Task: estimate the LDA result for Mo3SnS8 (P-6m2).
Answer: formation energy from the elements -0.9 eV/atom

Task: estimate the SevenNet-0 (machine-learned potential) result for Ta6Mo (C2/m) (under uniaxial strain of +2% in the [010] direction).
Answer: atomic volume 18 A^3/atom

Q: What does GGA-PBEsol give for Mg4CuO5 (I4/mmm) ((001) plane strained biaxially by +2%, remaining dimensions unchanged)?
A: The mean NN distance is 2.092 Å, the d_min(O–first shell) is 2.061 Å and the maximum first-shell bond length around oxygen is 2.145 Å.

Task: estimate the GGA-PBE result for KScCd2F8 (Cm) (at the lattice parameters of KScZn2F8) (remark: doubtful).
Answer: harmonic mean of the directional hole effective masses 8.297 m₀

Task: estimate the LDA result for HfTlAlBi2 (P-4m2) ((100)-plane biaxial strain: -0.8%).
Answer: calculated energy gap 0.0 eV

Task: estimate the GGA-PBEsol result for rocksalt NbC.
Answer: length of lattice vector a 4.448 Å, theoretical density 7.918 g/cm3, mean NN distance 2.224 Å, d_min(C–first shell) 2.224 Å and maximum first-shell bond length around carbon 2.224 Å
In experiments on NbC (Fm-3m), a = 4.466 Å (fcc) and the density is 7.82 g/cm³ (cubic, theoretical (fully dense)).

Q: What does GGA-PBEsol give for ordered W0.8Mo0.2N (P-6m2)?
A: The mean density of states in a window of roughly ±0.2 eV centred on E_F is 0.554 states/eV per atom.

Task: estimate the GGA-PBEsol result for alpha-GaN (-1.5% [0001] uniaxial strain, lateral dimensions fixed).
Answer: static relative permittivity 10
As measured, unstrained GaN (2H, P63mc) has a static permittivity of 9.9.

Task: estimate the GGA-PBEsol result for MnFe2Si (Fm-3m) (-1.2% uniaxial strain along [111]).
Answer: mean density of states in a window of roughly ±0.2 eV centred on E_F 0.991 states/eV per atom, Fermi velocity averaged over the Fermi surface 1.329 10⁵ m/s, spin polarization near E_F 98.05 %, maximum local spin moment 2.379 μ_B, strain energy per atom 2.225 meV per atom and uniaxial stress (tension positive) -5.721 GPa

Q: What does GGA-PBE give for GaLuO3 (Imm2)?
A: The theoretical density is 8.401 g/cm3, the mean NN distance is 2.019 Å, the length of lattice vector a is 3.259 Å, the lattice parameter b is 11.35 Å, the lattice constant c is 6.256 Å and the average first-shell bond length around the Lu site is 2.268 Å.
In the lab, GaLuO3 (phase not stated) shows a density of 8.8 g/cm³.

Q: What does r2SCAN+rVV10 give for AlBSb2 (Pmma) (remark: doubtful: it includes the strain energy of another functional's geometry)?
A: The formation energy from the elements is 0.7 eV/atom.

Q: What does GGA-PBEsol give for TaVSe5 (I4mm) (external pressure of 1.5 GPa)?
A: The atomic volume is 35 A^3/atom.